According to RPBE//r²SCAN+rVV10, the etch step (*Si)SiF3 + HCl(g) → *SiH + SiClF3(g) (HCl breaking the last Si-Si back bond; once the site has reacted with 2 HF) on Si(111) with one H on each top Si atom (1.15 nm² surface cell) (remark: not checked against measurements; other bonds change too; the product probably lies well above its usual form) has a reaction energy from the separated reactants to the separated products of -0.83 eV.

According to TASK, PtAg$_{3}$ (Pm-3m) (remark: not checked against measurements) has a spin-summed Fermi surface area of 28.6 Å⁻², a mean Fermi velocity v$_{F}$ of 11.9 ×10⁵ m/s and a g(E$_{F}$), electronic density of states per atom at the Fermi level of 0.277 states/(eV atom).

At the r²SCAN+rVV10 level, an inhibitor layer of (dimethylamino)trimethylsilane (bound by SiMe3(NMe2) → SiC5H14N* + ½ H2) on bare copper(110) (1.08 nm² supercell) (remark: this method missed its lab check on layers' densities and losses) shows a differential adsorption reaction energy per molecule, 0 → 0.9 molecules/nm² (negative = exothermic) of -1.01 eV, a differential adsorption reaction energy per molecule, 0.9 → 1.9 molecules/nm² (negative = exothermic) of -0.83 eV and a differential adsorption reaction energy per molecule, 1.9 → 2.8 molecules/nm² (negative = exothermic) of 0.73 eV.

According to r²SCAN (VASP), Sb on Si's site at the stacking fault (4,1) on (0001) in SiC (P63mc) (4H polytype, Zhdanov numbers counted towards the Si face, charge +1) has an antimony Bader net charge at the nearest site to the fault plane of 1.7 e, a minimum Sb–C separation for the site nearest the fault plane of 2.060 angstrom, an off-site shift Δr(Sb) at the site closest to the fault of 0.00 angstrom, a Bader charge on Sb in the bulk-like region far from the fault of 1.7 e, a smallest antimony–carbon separation well away from the fault of 2.061 angstrom and a Sb off-site displacement (far from the fault plane) of 0.00 angstrom.

According to RPBE, LN (LiNbO$_{3}$) (R3c) (LiNbO$_{3}$ structure, sheared on the (0001) plane in the [2-1-10] direction, all other stresses zero) has a shear component of the Cauchy stress at an imposed shear strain of 1.4% of 0.37 GPa, a shear component of the Cauchy stress at an imposed shear strain of 3.5% of 1.00 GPa, a shear component of the Cauchy stress at an imposed shear strain of 7% of 2.16 GPa, a shear component of the Cauchy stress at an imposed shear strain of 8.8% of 2.56 GPa, a shear component of the Cauchy stress at an imposed shear strain of 10.5% of 2.68 GPa and a shear component of the Cauchy stress at an imposed shear strain of 11.4% of 2.62 GPa.

According to rev-vdW-DF2 with HSE06 band edges, a Ta substitutional on Ti (Ta$_{\mathrm{Ti}}$) in PZT 50/50 (Pb$_{2}$ZrTiO$_{6}$) (R3m) (each chemical potential set to the energy per atom of the pure element) (remark: not checked against measurements) has a formation energy (E$_{F}$ = E$_{g}$/2) of -0.20 eV and a most stable charge state with the Fermi level at midgap of 1 e.

According to ωB97M-V/SMD//B3LYP-D4 with 12 explicit outer waters and a learned potential's vibrations, the aqueous conversion of [Ga(HO2)3(H2O)2] (trigonal bipyramidal, singlet, ligand bound by 3 O, protonated at O ×3) to [Ga(HO2)3(H2O)3] (octahedral, singlet, ligand bound by 3 O, protonated at O ×3) (balanced by liquid water; ligand, in any protonation state: peroxide) (remark: not checked against measurements; unsure by about 10 kJ/mol) has a standard Gibbs energy change at 25 °C of 7.0 kJ/mol.

At the HSE06 + Boltzmann transport with a constant mean free path level, Ta$_{2}$Be (I4/mcm) (at the r2SCAN equilibrium geometry) (remark: the same calculation in r2SCAN missed its lab check) shows an ordinary R$_{H}$ at 295 K (H ∥ a, low-field limit, negative if electron-like) of 1.98 ×10⁻¹⁰ m³/C, a low-field ordinary R$_{H}$ (295 K, H ∥ c) of 6.79 ×10⁻¹⁰ m³/C and a low-field ordinary Hall constant at 295 K, averaged over field directions (positive if hole-like) of 3.59 ×10⁻¹⁰ m³/C.

According to ωB97M-V//ωB97X-D3(BJ), gaseous SeO2Br2 (name: dibromodioxoselenium) (remark: the ion is at best metastable) has a positive-ion energy change on relaxing from the neutral's geometry of -0.68 eV.

At the DFT-r2SCAN level, a La substitutional on In (La$_{\mathrm{In}}$) in indium(III) phosphide (InP) (electrically neutral) shows a diagonal element of the isotropic on-site force-constant matrix of La of 8.5 eV/Å².

At the r²SCAN-D4//PBE0-D3(BJ) level, the gas-phase reaction HfCl4(thf) → HfCl4 + THF (thf: tetrahydrofuran) (remark: not checked against measurements) shows a reaction enthalpy for bond cleavage at 298 K of 84.8 kJ/mol.

According to r²SCAN+rVV10 with HSE06 band edges, In on Sb's site in rhombohedral Sb2Te3 (R-3m) (with the pure elements as reservoirs) (remark: an unsure finite-size correction; not checked against measurements) has a formation energy (E$_{F}$ = E$_{g}$/2) of -0.61 eV and a most stable charge state with the Fermi level at midgap of 0.00 e.

At the ωB97M(2) with measured sublimation enthalpies level, the reaction Mo(N(CH3)2)4(g) + 2 N2H4(g) → Mo(s) + 8 HCN(g) + 12 H2(g) (remark: the same calculation in ωB97M-V missed its lab check) shows a ΔH$_{r}$ at 298 K of 8.26 eV.

At the scalar-relativistic r²SCAN level, an isolated pair of neutral Cr and Se atoms (lowest electronic state found, positive if the Se end is positive) shows a permanent dipole moment (PDM) at R = 1.2 Å of -0.06 D, a permanent dipole moment (PDM) at R = 1.3 Å of -0.22 D, a permanent dipole moment (PDM) at R = 1.4 Å of -0.82 D, a permanent dipole moment (PDM) at R = 1.5 Å of -1.88 D, a permanent dipole moment (PDM) at R = 1.6 Å of -2.38 D and a permanent dipole moment (PDM) at R = 1.8 Å of -3.33 D.

According to rev-vdW-DF2, AlH3(N(CH3)3) adsorbed on Al/Ni-terminated NiAl(110) precovered with 3.2 CH2CHCH2 per nm² (0.94 nm² cell) has a net QTAIM charge on the adsorbate of 0.20 e, a ΔΦ (after minus before adsorption) of -1.52 eV and a highest adsorbate normal-mode frequency (harmonic approximation) of 3041 cm^-1.

At the DLPNO-CCSD(T)/CBS//B3LYP-D4 plus ωB97M-V/SMD solvation with no outer waters level, the displacement of H$_{2}$O from [Ga(H$_{2}$O)$_{6}$]³⁺ by C$_{3}$H$_{4}$N$_{2}$ to form [Ga(C$_{3}$H$_{4}$N$_{2}$)(H$_{2}$O)$_{5}$]³⁺ in aqueous solution (ligand, in any protonation state: imidazole) (remark: the same calculation in ωB97M-V/SMD missed its lab check; the method's mean absolute error on like measurements is 9.5 log units) shows a base-10 logarithm of the binding constant K at 25 °C of 6.8.

According to RPBE//rev-vdW-DF2, the reaction AlCpCl2* → AlCl2* + (Cp)* on Al/Rh-terminated RhAl(110) (remark: this method puts whole depositions too far uphill) has a reaction energy at infinite separation of the adsorbed species of -0.19 eV.

At the HSE06 on r²SCAN geometries level, the recoil ejection of OH from the surface of aminated monoclinic HfO2(001), with 3.8 bridging NH2 and 3.8 bridging OH per nm² (outward momentum normal to the surface imparted to the entire OH moiety, attached via 2 O–Hf bonds with its O lying 1.69 Å beneath the topmost atom, 1.06 nm² simulation cell, 0 K) (remark: not checked against measurements) shows an E$_{removal}$ (neutral OH to infinite separation, unrelaxed) of 6.50 eV.

According to PBEsol ΔSCF on HSE06 geometries, an O atom (bonded to 2 Al at 1.76 to 1.78 Å with an angle of 126°; 1.0 Å into the amorphous Al2O3 from the interface) in a stack of Al$_{2}$O$_{3}$ (amorphous) on Ga$_{2}$O$_{3}$(-201) (β phase) (remark: atoms' shifts narrowly missed their lab check; one small model of the interface; the glass has partly ordered; includes this model's interface dipole) has an O 1s XPS chemical shift from the mean line in the interior of the β-Ga$_{2}$O$_{3}$ layer of -0.20 eV, an initial-state part of the O 1s shift (relative to the mean line inside the β-Ga2O3) of -0.72 eV and a final-state (screening) part of the O 1s shift (relative to the mean line inside the β-Ga2O3) of 0.52 eV.

According to r²SCAN+rVV10, polar orthorhombic (Pca21) HfO2 with Al on 6.25% of the cation sites and compensating vacancies on 1.56% of the O sites ((001) film at -3% biaxial strain, one quasi-random Hf30Al2O63 cell, lowest unconstrained path found for polarization reversal in 32 formula units) (remark: not checked against measurements; the path passes a structure below both polar states) has a barrier height for polarization switching of 36.6 meV per formula unit.

At the r²SCAN+rVV10 level, t-Hf$_{0.5}$Zr$_{0.5}$O$_{2}$:Gd (P42/nmc) with 6.25% Gd on the cation sublattice and 1.56% charge-compensating V_O on the O sublattice (on a (111) polar-phase template at +1% epitaxial strain, in its own energetically favored orientation, one Hf$_{15}$Zr$_{15}$Gd$_{2}$O$_{63}$ quasirandom configuration) (remark: the tetragonal cell is distorted, and is tetragonal only on average) shows an average effective coordination number of O of 3.3 and an average bond length of O of 2.150 angstrom.

According to ωB97M-V without VV10//ωB97X-D3(BJ), gaseous In(dmae) (name: (2-dimethylaminoethoxo)indium) has a net dipole moment of 4.09 D.

At the r²SCAN+rVV10 level, initially clean Pt(111) after adsorption of 7.5 O atoms per nm² (0.80 nm² surface cell) (remark: a rebuilt layer, which a real surface needn't reach; r2SCAN+rVV10's magnetism here may be an artefact) shows a N$_{broken}$ (back bonds, per cell) of 8.

According to DFT-r2SCAN, a native Si interstitial (Si$_{\mathrm{i}}$) in beta-silicon nitride (total magnetic moment 0 μB for q = 0 and 1 μB for q = -1) (remark: the spin is unsure; this method missed its lab check) has a (0/1-) level relative to the valence band maximum of 3.35 eV and a (0/1-) level's depth below the conduction band minimum of 1.64 eV.